DFT results

Task: estimate the PET-OMat-S (machine-learned potential) result for AgAu6Pt (I4/mmm, no. 139) (+2.25% isotropic strain within the (110) plane).
Answer: strain energy per atom 3.398 meV atom⁻¹ and avg. in-plane stress (+ = tension) 1.542 GPa

Q: What does PET-OMAD-S+D3(BJ) (machine-learned potential) give for tantalum pentoxide (Pbam, no. 55) (uniaxial [100] strain of +2%) (remark: doubtful: it relaxed to a cell whose proportions differ from the given one's by over 8%)?
A: The strain energy per atom is 0.532 meV atom⁻¹ and the axial stress under uniaxial loading (tensile positive) is 0.626 GPa.

Task: estimate the PBEsol result for Al2Ru (Fddd, no. 70) (uniaxial ε_[010] = +3.6%, ε⊥ = 0).
Answer: strain energy per atom 16.72 meV atom⁻¹ and axial stress under uniaxial loading (tensile positive) 10.28 GPa

Q: What does PBEsol give for beta-molybdenum disilicide (P6_222, no. 180) (-0.8% isotropic strain within the (10-10) plane)?
A: The strain energy per atom is 2.894 meV atom⁻¹ and the avg. in-plane stress (+ = tension) is -4.259 GPa.